Calculated properties

| formula | case | theory | remark | ¹¹⁵In hyperfine tensor average (Axx + Ayy + Azz)/3 [MHz] | principal hyperfine parameter Aii of ¹¹⁵In (smallest in magnitude) [MHz] | A_mid(¹¹⁵In) (hyperfine principal value of intermediate magnitude) [MHz] | principal value of A(¹¹⁵In) with the largest magnitude [MHz] |
|---|---|---|---|---|---|---|---|
| amorphous InGaZnO4 | In atom (neighbours O at 2.03, 2.07, 2.09, 2.25 and 2.34 Å; nearest metal Ga at 3.22 Å; 5.47 Å from the defect) at an O vacancy holding one H (charge 0; as H on metal; the missing O was bonded to 1 Ga and 2 Zn; nearest metals Ga at 1.7 Å, Zn at 2.1 Å, In at 2.6 Å, Zn at 3.0 Å and Zn at 3.4 Å) | HSE06 on r2SCAN geometries | not checked against measurements; a learned potential made the glass; this method's Ga and In couplings were 30 to 70% too small in two measured radicals; the isotropic part lacks core polarization; this form is never the stable one in HSE06 | 127 | 124 | 124 | 133 |